First-principles data

| crystal | space group | case | theory | remark | result |
|---|---|---|---|---|---|
| a-Al2O3 (7.2 OH/nm²) | - | inhibitor layer of octylphosphonic acid (bound by OctPO3H2 → OctPO3H2*), 1.11 nm² surface unit cell, packing density 0.9 molecules/nm² | r2SCAN+rVV10 | one patch of a glass that a learned potential made; some protons have moved; the slab has a lower form | mean surface-adsorbate O-Al bond length 1.80 Å; mean net Bader charge of the largest adsorbed fragment per molecule -0.85 e; change in surface dipole moment per simulation cell from the uninhibited surface (positive when its positive end faces outward) 0.09 e Å |
| amorphous InGaZnO4 | - | O atom (bonded to 1 Ga and 2 Zn; 3.20 Å from the defect) at an O vacancy (charge 0; the missing O was bonded to 2 Ga and 2 Zn; nearest metals Ga at 1.4 Å, Zn at 1.6 Å, Zn at 2.3 Å, Ga at 2.4 Å and Zn at 3.5 Å) | HSE06 on r2SCAN geometries | such values missed their lab check; a learned potential made the glass | nuclear quadrupole coupling constant C_Q of ¹⁷O 5.44 MHz |
| gaseous TeCl3⁻ | - | singlet, anion of: tellurium trichloride | ωB97X-D3(BJ) | - | minimum Te–Cl distance between central atom and ligand 2.344 Å; maximum Te–Cl distance (central atom to ligand) 2.545 Å; smallest Cl–Te–Cl bond angle 90 degrees; largest angle subtended at Te by two Cl atoms 179 degrees |
| gaseous InMe2(py) | - | name: dimethyl(pyridine)indium | ωB97M-V//ωB97X-D3(BJ) | not checked against measurements | AEA (anion consists of loosely bound fragments) 0.93 eV |
| gas-phase DEA reaction WHF5 + e⁻ → WF5 + H⁻ | - | - | ωB97M-V//ωB97X-D3(BJ) | not checked against measurements | thermochemical onset at 0 K 1.15 eV |
| amorphous Si3N4 with 4.3 NH2 and 4.3 NH per nm² | - | dimethylbis(methylcyclopentadienyl)hafnium adsorbed on a full inhibitor layer of acetic acid (bound by AcOH + NH2* → C2H3O2* + NH3; 4.3 per nm²), less one molecule per cell,, 1.16 nm² cell | optB88-vdW//r2SCAN+rVV10 | not checked against measurements; crowded by its periodic images; one patch of a glass that a learned potential made; the slab has a lower form | molecular adsorption energy (negative if bound) -1.24 eV |
| reaction Al(dmap)* → Al* + dmap* on Cu(111) | - | dmap: 1-dimethylamino-2-propoxide | rev-vdW-DF2 | this method missed its lab check; the saddle has no imaginary mode on a rigid slab; DFT didn't follow the whole path | activation energy from the adsorbed reactant 2.05 eV |
| a-SiO2 (4.1 OH/nm²) | - | reaction O-H* + AlMe2(OiPr) → O-AlMe(OiPr)* + CH4 (AlMe2(OiPr) = isopropoxodimethylaluminium) at a full inhibitor layer of acetic acid (bound by AcOH + OH* → C2H3O2* + H2O; 3.4 per nm²), 1.45 nm² supercell | r2SCAN+rVV10 | an unconfirmed saddle; one patch of a glass that a learned potential made; the slab has a lower form | dTS(H–C), reacting atoms 1.34 Å; dTS(Al–O), reacting atoms 3.13 Å; dTS(O–H), reacting atoms 1.30 Å; dTS(Al–C), reacting atoms 2.10 Å |
| bare GaAs(001)c(4×4)α slab | - | neutral Zn atom on Ga's site, 1.28 nm² surface cell | r2SCAN+rVV10 | - | average distance from the zinc atom in the uppermost atomic layer to the host atoms bonded to it 2.43 Å; mean distance from Zn in the third atomic layer to its bonded host neighbours 2.45 Å; mean length of the Zn atom's bonds to the host (in the fifth atomic layer) 2.43 Å; mean length of the Zn atom's bonds to the host (in the seventh atomic layer) 2.43 Å; mean length of the Zn atom's bonds to the host (in the ninth atomic layer) 2.42 Å |
| SeO2(OH) → SeO(OH) + O (gas phase) | - | - | CCSD(T)//ωB97X-D3(BJ) | not checked against measurements | bond dissociation energy (BDE) at 0 K 2.57 eV |
| PtAl | P213 | free-standing 0.55 nm diameter [100] nanowire, 8 atoms per repeat, as Al4Pt4, 300 K, current along the wire | r2SCAN meta-GGA | not checked against measurements; partly reconstructed from the ideal cut | ballistic Landauer conductance at μ − EF = -0.2 eV 4.74 G₀; ballistic Landauer conductance at μ − EF = -0.1 eV 4.99 G₀; ballistic Landauer conductance at μ − EF = +0.1 eV 4.81 G₀; ballistic Landauer conductance at μ − EF = +0.2 eV 4.23 G₀ |
| wurtzite AlN with In on 25% of the cation sites, with the dopants filling adjacent basal planes in turn | - | stress-free, Al36In12N48 cell | r2SCAN+rVV10 | - | cell volume per cation 23.15 Å³; lattice constant ratio (c/a) 1.634; average internal parameter u 0.3741 |